Ti3N4 [C2/m, No. 12] | derived from r2SCAN and from the RPA on formation and cohesion (on PBEsol's orbitals) | RPA correction to the DFT formation energy 0.25 eV per atom